GGA-PBE run on AuO2 (Cmcm) (remark: doubtful: it includes the strain energy of another functional's geometry) finished: heat of formation = 0.23 eV atom⁻¹
PET-OMAD-S+D3(BJ) (machine-learned potential) run on monoclinic Zn3Bi2S2Cl8 (C2/m, no. 12) finished: heat of formation = -0.97 eV atom⁻¹